crystal  system  functional  remark  result
TiO$_{2}$(110) (rutile, initially clean) following 1:2 O-to-F exchange of 3.5 O/nm²  1.15 nm² cell  r²SCAN+rVV10  sensitive to the slab's thickness  pre-modification mean Bader charge of surface Ti that becomes bonded to 1 added F 2.33 e; mean QTAIM (Bader) atomic charge of surface Ti in the modified surface, 1 added F attached 2.39 e; d$_{bb}$(Ti–O), mean over intact back bonds, before modification, surface Ti bonded to 1 added F 1.961 Å; ⟨d(Ti–O)⟩ of the intact back bonds after modification for surface Ti bonded to 1 of the added F atoms 1.984 Å
the gas-phase dissociation FeI(CO)2⁻ → FeI(CO)⁻ + CO  -  ωB97M-V//ωB97X-D3(BJ)  not checked against measurements; unsure, as CCSD(T) disagrees; spin-contaminated  D(0 K) 1.22 eV
a vacancy of O at the 180° domain wall on (010) in polar orthorhombic (Pca21) ZrO2  with the tetragonal pattern kept and the polar layers in register, charge 0, defect at (0.25, 0.75, 0.25) of the non-polar parent's cell, 3-fold O site, one defect per 54 Å² of wall  r²SCAN on r²SCAN+rVV10 geometries  not checked against measurements  binding energy between defect and domain wall, E$_{b}$ > 0 for attraction 0.185 eV; absolute value of the defect energy difference between the two domains 0.001 eV
M-phase (P21/c) HfO$_{2}$ (100) film with 6 layers of metal ions and vacuum on both sides  with 2 HCl taken up on each face per 27 Å² cell  r²SCAN+rVV10  not checked against measurements  cation layer 1–2 spacing (surface layer = 1, avg. of both sides) 2.226 Å; cation layer 2–3 spacing (surface layer = 1, avg. of both sides) 2.779 Å; cation layer 3–4 spacing (surface layer = 1, avg. of both sides) 2.238 Å
gaseous AlCp3  -  PBE0-D3(BJ)  -  shortest Al-C bond length (center to ligand) 2.033 Å; longest Al-C bond length, centre to ligand 3.364 Å; IAO charge on the central Al 1.16 e; net Bader charge on the Al center 2.28 e
gaseous IrH  name: iridium monohydride  ωB97M-V//ωB97X-D3(BJ)  the singlet is spin-contaminated, so the true gap is probably about twice this  singlet–triplet electronic energy gap (E$_{S}$ − E$_{T}$) 0.23 eV
methylated amorphous SiO2 (a model of SiOCH), with 2.8 Si-CH3 and 1.4 OH per nm²  reaction Ru(tmm)(CO)3 → Ru(tmm)(CO)2* + CO (Ru(tmm)(CO)3 = tricarbonyl(trimethylenemethane)ruthenium) at a full inhibitor layer of pivalic acid (bound by tBuCOOH + OH* → C5H9O2* + H2O; 0.7 per nm²), 1.45 nm² cell, gas at 10 Pa  transition-state theory on rev-vdW-DF2//r²SCAN+rVV10  not checked against measurements; a spectator ligand has slipped on or left its metal; from a constrained structure, not a true saddle; one patch of a glass that a learned potential made; the constraint may raise the top; the slab may have a lower form; the true top may be higher; with estimated vibrations  log10 of the rate constant from the adsorbed state in s⁻¹ at 250 °C -10.4
gaseous GaMe2(NEt2)⁻  doublet, anion of: (diethylamido)dimethylgallium  ωB97X-D3(BJ)  the ion is at best metastable  E$_{ZPE}$ 5.670 eV
the gas-phase abstraction Ni(acac)2 + H → Ni(CH3C(O)CHC(CH2)O)(acac) + H2  acac: acetylacetonate  ωB97M-V//ωB97X-D3(BJ)  this method missed its lab check on activation energies; a ground state's spin is unsure  ΔH$_{act}$ at 298 K (quartet PES, separated reactants as zero) 29.0 kJ/mol
Mo(110) with Bi in a quarter of its top layer  -  DFT (PBEsol)  the added element's arrangement is assumed  E$_{vac}$ − E$_{F}$ 4.2 eV
gaseous ZrI  name: zirconium monoiodide  B2GP-PLYP-D3(BJ)//ωB97X-D3(BJ)  not checked against measurements; spin-contaminated; probably a little low, as the bonds to iodine come out too short  anion VDE 1.18 eV
the sixth transition state in the aqueous cleavage of the Si-N bond of Si(NH2)2F-NHSiH3 (a cluster model of silicon nitride) by H2F3⁻  3 further explicit waters, etchant at 1 mol/L, associative path; at this point: Si-N breaks  ωB97M-V/SMD//B3LYP-D4  -  WBI(Si–N_leaving) 0.06; IAO partial charge of the central Si 1.94 e; leaving N atom charge (IAO) -1.03 e
(2×1) Si(001) with H termination everywhere else  band of the umbrella of SiH3 bonded to Ge (one mode per cell) at the reacting site after the step SiH3Cl(g) → SiH3* + Cl* (at the two atoms of one dimer (bare Ge and bare Ge)), 2.4 nm² cell  rev-vdW-DF2  not checked against measurements; the product may have lower forms  I$_{IR}$ per cell (E ⊥ surface) 120 km/mol
aqueous cleavage of the Si-O bond of Si((CH2)3NH2)(OH)2-OSiH3 (a cluster model of a low-k film or a silane's monolayer) by HF2⁻  3 further explicit waters, etchant at 1 mol/L, associative path  LC-ωPBE-D3(BJ)/SMD//B3LYP-D4  this method missed its lab check  G(reactant complex) − G(separated reactants) at 25 °C -4.3 kJ/mol; Gibbs free energy change at 25 °C from the separated reactants to transition state 1 (Si-F bond-forming step) 34.1 kJ/mol; Gibbs free energy of the intermediate (adduct) relative to the separated reactants at 25 °C 20.7 kJ/mol; ΔG of TS2 vs. separated reactants (Si–O cleavage, 25 °C) 50.7 kJ/mol; Gibbs free energy change from the separated reactants to the product complex at 25 °C 16.6 kJ/mol
amorphous InGaZnO4  O atom (bonded to 2 In, 1 Ga and 1 Zn; 2.86 Å from the defect) at an O vacancy (charge +2; the missing O was bonded to 2 In and 2 Zn; nearest metals Zn at 2.0 Å, In at 2.2 Å, In at 2.5 Å, Zn at 2.6 Å and Ga at 3.1 Å)  HSE06 on r²SCAN geometries  such values missed their lab check; a learned potential made the glass; includes a lasting rearrangement of the glass  ¹⁷O quadrupole coupling C_Q (eQV_zz/h) -1.40 MHz
a regular Hf-O bond near the interface of amorphous HfO2 on amorphous Al2O3  1.3 Å into the amorphous HfO2 from interface 1, total charge 0, reaction: Hf-O + H2 → Hf-H + H-O  r²SCAN+rVV10  one path at one site in one model; the bonds that change differ from those named; not checked against measurements  E$_{a}$,fwd 0.12 eV; reverse reaction barrier 0.76 eV; total-energy change from initial to final state -0.64 eV
one Mg atom filling a monovacancy 4.1 Å beneath the Cu(111) surface  -  rev-vdW-DF2  this method missed its lab check on pure metals  Mg-for-Cu substitution energy vs. solid magnesium and copper -0.09 eV
H interstitial in amorphous In-Ga-Zn-O (In:Ga:Zn = 2:2:1)  168-atom sample no. 6  r²SCAN + transition-state theory  a learned potential made the glass; the activation energy is too high, to judge by measurements; corrected for the glass's own relaxation  activation energy of the defect's diffusivity at charge +1, 100 to 400 °C 1.31 eV; lg(D$_{0}$ / cm² s⁻¹), charge state +1, Arrhenius fit over 100–400 °C -1.3
free pair of neutral lanthanum and mercury atoms  lowest electronic state found, head-on collision, by centre-of-mass energy  scalar-relativistic CCSD(T)  not checked against measurements  r$_{min}$ at 1 eV 2.517 Å; r$_{min}$ at 3 eV 2.256 Å; r$_{min}$ at 10 eV 1.926 Å; r$_{min}$ at 30 eV 1.617 Å; r$_{min}$ at 100 eV 1.299 Å; r$_{min}$ at 300 eV 1.042 Å
wurtzite BeO  substitutional germanium on the beryllium site (GeBe), neutral, 1e20 defects/cm³  r²SCAN + T-matrix and Boltzmann transport  this method missed its lab check  average phonon-defect relaxation rate 1/τ at 3 THz, force-constant change only 16 ns⁻¹; average phonon-defect relaxation rate 1/τ at 4 THz, force-constant change only 230 ns⁻¹; average phonon-defect relaxation rate 1/τ at 6 THz, force-constant change only 140 ns⁻¹; average phonon-defect relaxation rate 1/τ at 8 THz, force-constant change only 110 ns⁻¹; average phonon-defect relaxation rate 1/τ at 12 THz, force-constant change only 130 ns⁻¹; average phonon-defect relaxation rate 1/τ at 16 THz, force-constant change only 150 ns⁻¹
SiO$_{2}$ (amorphous, Si:OH = 6:1, model formula Si$_{36}$O$_{75}$H$_{6}$)  reaction Si-OH + H2 → Si-H + H2O of one molecule with one Si-OH bond, at the bond with the lowest transition state found  PBE0-D3(BJ) on r²SCAN+rVV10 geometries  barely checked against measurements; the glass is a bond-switching model; probably about 0.2 eV too low, to judge by coupled cluster on molecules  energy barrier relative to the most stable pre-reaction complex at the bond 2.14 eV
gas-phase reaction Co(iPr-amd)2 → Co(iPr-amd)(CH3) + CH3CH(CH3)NC(CH3)NCHCH3  iPr-amd: N,N'-diisopropylacetamidinate  ωB97M(2)//PBE0-D3(BJ)  not checked against measurements  Δ$_{r}$H(298 K) 249.5 kJ/mol
gaseous i-C3F7I  name: heptafluoro-2-iodopropane  ωB97M-V//ωB97X-D3(BJ)  -  I 5p component of the MO hosting the attached electron after geometry relaxation of the anion 58 %; C 2p component of the MO hosting the attached electron after geometry relaxation of the anion 26 %; F 2p component of the MO hosting the attached electron after geometry relaxation of the anion 7 %; C 2s component of the MO hosting the attached electron after geometry relaxation of the anion 5 %; root-mean-square (RMS) radius of the orbital occupied by the extra electron in the geometry-optimized anion 2.1 Å
Si–N bond rupture upon HF attack on the silicon nitride model compound Si(OH)$_{3}$-N(SiH$_{3}$)$_{2}$ in aqueous media  3 further explicit waters, etchant at 1 mol/L, associative path  LC-ωPBE-D3(BJ)/SMD//B3LYP-D4  this method missed its lab check; ωB97M-V's Si-N barriers are far below those from measured etch rates  ΔG‡ at 25 °C (maximum rise in G from the reactants or any prior minimum) 62.5 kJ/mol; lg(k/s⁻¹) per bond from Eyring theory at 25 °C and c(etchant) = 1 mol/L 1.9